Calculated properties

| Crystal | Symmetry | System | Theory | Remark | Result |
|---|---|---|---|---|---|
| B-Ta2O5 | C2/c | interstitial B | DFT (r2SCAN) | this charge state isn't settled | Q_Bader(B), q = -1 1.27 e |
| tetragonal HfO2 | - | B_{O} | DFT (r2SCAN) | - | Q_Bader(B), q = +5 2.43 e; Q_Bader(B), q = -3 -1.91 e |
| InAl7N8 | No. 8 | B_{i}, ordered alloy | DFT (r2SCAN) | this charge state isn't settled | Q_Bader(B), q = -1 -0.56 e |
| alpha-CaF2 | - | B_{F} | DFT (r2SCAN) | this charge state isn't settled | Q_Bader(B), q = +4 2.52 e; Q_Bader(B), q = +2 1.02 e; Q_Bader(B), q = +1 0.19 e; Q_Bader(B), q = 0 -0.47 e; Q_Bader(B), q = -1 -1.19 e; Q_Bader(B), q = -2 -1.74 e |
| ferroelectric LiNbO3 | - | B_{O} | DFT (r2SCAN) | - | Q_Bader(B), q = +5 2.42 e; Q_Bader(B), q = +3 1.35 e; Q_Bader(B), q = +1 0.91 e; Q_Bader(B), q = -1 -0.08 e; Q_Bader(B), q = -3 -1.37 e |
| wurtzite CdS | - | B_{S} | r2SCAN+rVV10 | - | Q_Bader(B), q = +3 1.04 e; Q_Bader(B), q = +1 1.02 e; Q_Bader(B), q = -1 -0.57 e |
| YAl3N4 | No. 8 | B_{Al}, chemically ordered alloy, 2a site, 4 N neighbors, mean bond length 1.92 Å | DFT (r2SCAN) | this charge state isn't settled | Q_Bader(B), q = +3 2.22 e; Q_Bader(B), q = 0 2.28 e |
| 3R-MoS2 | R3m | B on Mo's site | r2SCAN+rVV10 | this charge state isn't settled | Q_Bader(B), q = -1 1.59 e |
| bixbyite In2O3 | Ia-3 | B on In's site, on the 24d site with 6 O neighbours at a mean 2.19 Å | DFT (r2SCAN) | - | Q_Bader(B), q = +4 2.40 e; Q_Bader(B), q = +3 2.42 e; Q_Bader(B), q = +2 2.41 e; Q_Bader(B), q = 0 2.41 e |
| ZnSe | - | B_{Se} | DFT (r2SCAN) | - | Q_Bader(B), q = +1 -0.18 e; Q_Bader(B), q = 0 -0.41 e; Q_Bader(B), q = -2 -0.67 e |
| 4H-SiC | No. 186 | B_{Si}, 2b site, CN = 4 (C), d_avg = 1.89 Å | DFT (r2SCAN) | - | Q_Bader(B), q = -1 1.77 e |
| MgAl2O4 spinel | - | B_{i} | DFT (r2SCAN) | - | Q_Bader(B), q = +3 2.41 e; Q_Bader(B), q = +1 0.68 e; Q_Bader(B), q = 0 0.00 e; Q_Bader(B), q = -1 -0.70 e; Q_Bader(B), q = -2 -1.44 e |
| tetragonal ZrO2 | - | B_{O} | DFT (r2SCAN) | - | Q_Bader(B), q = +5 2.42 e; Q_Bader(B), q = -3 -1.73 e |
| cristobalite-like GeSe2 | No. 122 | B_{i} | r2SCAN+rVV10 | the guest may have taken a host atom's site | Q_Bader(B), q = +2 0.78 e; Q_Bader(B), q = +1 0.77 e |
| rhombohedral BaTiO3 | No. 160 | B_{Ba} | DFT (r2SCAN) | - | Q_Bader(B), q = +1 2.39 e |
| cadmoselite (CdSe) | - | B_{Se} | r2SCAN+rVV10 | this charge state isn't settled | Q_Bader(B), q = -1 -0.55 e |
| MgO | - | B_{Mg} | DFT (r2SCAN) | - | Q_Bader(B), q = +1 2.40 e; Q_Bader(B), q = 0 1.66 e; Q_Bader(B), q = -1 0.80 e |
| rhombohedral YOF | - | B_{F} | DFT (r2SCAN) | - | Q_Bader(B), q = -4 -2.13 e |
| wurtzite AlN | P63mc | interstitial B | DFT (r2SCAN) | - | Q_Bader(B), q = +3 2.18 e; Q_Bader(B), q = +2 1.45 e; Q_Bader(B), q = +1 0.63 e; Q_Bader(B), q = 0 -0.04 e; Q_Bader(B), q = -1 -0.67 e; Q_Bader(B), q = -2 -1.37 e |
| GaSb | - | B_{Sb} | r2SCAN+rVV10 | - | Q_Bader(B), q = -2 -0.65 e |
| WO3 | P21/c | B on O's site, on the 4e site with 2 W neighbours at a mean 1.91 Å | DFT (r2SCAN) | - | Q_Bader(B), q = +5 2.43 e |
| CuAu-ordered GaAlAs2 | P-4m2 | B on Al's site, an ordered alloy | DFT (r2SCAN) | - | Q_Bader(B), q = 0 0.26 e |
| quartz (SiO2) | No. 154 | B_{i} | DFT (r2SCAN) | - | Q_Bader(B), q = +3 2.44 e; Q_Bader(B), q = +1 0.96 e; Q_Bader(B), q = -1 -0.35 e; Q_Bader(B), q = -2 -0.99 e |
| ZnInGaO4 | No. 160 | B_{Ga} | DFT (r2SCAN) | - | Q_Bader(B), q = +2 2.43 e; Q_Bader(B), q = 0 2.41 e |
| Dy2O3 | No. 206 | B_{i} | DFT (r2SCAN) | this charge state isn't settled | Q_Bader(B), q = +3 2.39 e; Q_Bader(B), q = +1 1.02 e; Q_Bader(B), q = 0 0.54 e; Q_Bader(B), q = -1 0.05 e |
| clean GaN(0001)-(2×2) surface with Ga adatoms | - | neutral B atom on Ga's site, surface cell area 1.05 nm² | r2SCAN+rVV10 | - | Bader charge of the B atom (in an adatom's place) -0.40 e; Bader charge of the B atom (in the top atomic layer (a site that bears an adatom)) 2.15 e; Bader charge of the B atom (in the top atomic layer (a threefold site)) 2.25 e; Bader charge of the B atom (in the third atomic layer) 2.21 e; Bader charge of the B atom (in the fifth atomic layer) 2.20 e |